First-principles data

## reaction Rh(EtCp)(chd)* + O* → Rh(cyclo[CH2CHCHCHCHCH])(EtCp)* + OH* on Rh(111) precovered with 7.6 O per nm², 1.57 nm² cell, chd: 1,3-cyclohexadiene
harmonic transition-state theory on r²SCAN+rVV10//rev-vdW-DF2 results
remark: the same calculation in rev-vdW-DF2 missed its lab check on clean surfaces' barriers; the energy of spin polarization is rev-vdW-DF2's; the layer rearranges into a lower form than its reference; includes a transfer of charge that depends on the cell, and is probably overstated; the layer has a lower arrangement that the search missed; the search may have missed a lower arrangement of the layer; the slab's lower magnetic state isn't used; may be too fast, as any rise to the separated fragments isn't counted
log10 k$_{fwd}$ (s⁻¹ per site, unit coverages) at 200 °C: 6.9
log10 k$_{fwd}$ (s⁻¹ per site, unit coverages) at 300 °C: 7.9
log10 k$_{fwd}$ (s⁻¹ per site, unit coverages) at 400 °C: 8.6

## reaction Ir(C2H4)2(Cp)* → Ir(cyclo[CCHCHCHCH])(C2H4)2* + H* on Ir(111)
harmonic transition-state theory on rev-vdW-DF2 results
remark: this method missed its lab check on barriers; the barrier may be too low, as DFT didn't follow the whole path; no saddle, as the path falls straight to the products
log10(k$_1$/s⁻¹), forward step, T = 200 °C: 11.9
log10(k$_1$/s⁻¹), forward step, T = 300 °C: 12.1
log10(k$_1$/s⁻¹), forward step, T = 400 °C: 12.3